Calculated properties

We ran optB88-vdW on Cs3NbSe2Te2 (Fmm2) and found that its conduction-band effective mass is 0.85 m0.

When S7O6F30 (R-3) is calculated with rVV10, the conduction-band effective mass is 2.16 m0.

When Ag2GeS2Te (Cmc21) is calculated with DFT (r2SCAN), the conduction-band effective mass is 0.13 m0.

We ran DFT (LDA) on cyanogen (C2N2) (Pbca) (at p = 2 GPa) and found that its conduction-band effective mass is 1.96 m0.

When AlGeTe3 (P-31m) is calculated with r2SCAN+D3(BJ) (remark: doubtful), the conduction-band effective mass is 0.29 m0.

When Ta4Ir5P5 (I-4) is calculated with mBJ (remark: doubtful), the conduction-band effective mass is 0.53 m0.

We ran hybrid DFT (HSE06) on Hf3Pt2NiGe3 (P3m1) and found that its conduction-band effective mass is 0.81 m0.

When RhC6N6H3 (P-31m) is calculated with GLLB-SC (remark: doubtful), the conduction-band effective mass is 1.92 m0.

When BeZn5Se2Te4 (P3m1) is calculated with hybrid DFT (HSE06), the conduction-band effective mass is 0.16 m0.

When ordered Cd0.2Zn0.8S0.4Se0.6 (R3m) (+2.4% (0001) biaxial strain, out-of-plane dimension fixed) is calculated with DFT-PBEsol, the conduction-band effective mass is 0.10 m0.

When K3SbO4 (P-43n) (-4.5% isotropic strain within the (001) plane) is calculated with DFT (r2SCAN), the conduction-band effective mass is 0.50 m0.

When C18H12 (C2/c) is calculated with DFT (LDA), the conduction-band effective mass is 1.10 m0.

When ordered Ag2GeS2Te0.5Se0.5 (Cm) (+2% (001) biaxial strain, out-of-plane dimension fixed) is calculated with DFT-PBEsol (remark: doubtful: the gap is so narrow that the bands may be inverted), the conduction-band effective mass is 0.06 m0.

We ran DFT (r2SCAN) on Ta2SnO6 (C2/c) (at p = 20 GPa) (remark: doubtful) and found that its conduction-band effective mass is 3.33 m0.

When TiRuAl2 (F-43m) (+1.5% isotropic strain within the (111) plane) is calculated with MVS, the conduction-band effective mass is 0.47 m0.

When C4H5ClN2O4 (P21/c) (at 6 GPa) is calculated with DFT (LDA), the conduction-band effective mass is 2.08 m0.

We ran WC on Ga4P3F3 (Cm) and found that its conduction-band effective mass is 0.16 m0.

We ran DFT-PBEsol on Hf2TiSiO8 (Cmm2) (-3% isotropic strain within the (001) plane) (remark: doubtful) and found that its conduction-band effective mass is 1.65 m0.

We ran DFT (r2SCAN) on palmierite-type Ba3Nb2O8 (+1% (0001) biaxial strain, out-of-plane dimension fixed) and found that its conduction-band effective mass is 0.45 m0.

When Ga2AlB2N5 (R3m) (at p = 9 GPa) is calculated with LAK, the conduction-band effective mass is 0.44 m0.

When BaSc2HfO6 (P4/mmm) is calculated with DFT (r2SCAN), the conduction-band effective mass is 0.65 m0.

We ran DFT (r2SCAN) on Sn3Sc2Se6 (P-31m) and found that its conduction-band effective mass is 0.43 m0.

We ran DFT-PBEsol on scandium(III) selenide (Sc2Se3) (Fddd) (remark: doubtful) and found that its conduction-band effective mass is 0.36 m0.

When C4Cl3CoO4Ge (R3) (at p = 0.5 GPa) is calculated with r2SCAN+rVV10, the conduction-band effective mass is 2.20 m0.